Computed values

At the HSE06 level, Ti2PdSi2 (Immm) (remark: without LO-TO splitting) shows a highest zone-center phonon frequency of 507 cm-1.